Calculated properties

| Compound | Symmetry | Theory | Shear modulus [GPa] | Young's modulus [GPa] |
|---|---|---|---|---|
| Ra9Pr4W11O48 | P1, no. 1 | r2SCAN | 27 | 72 |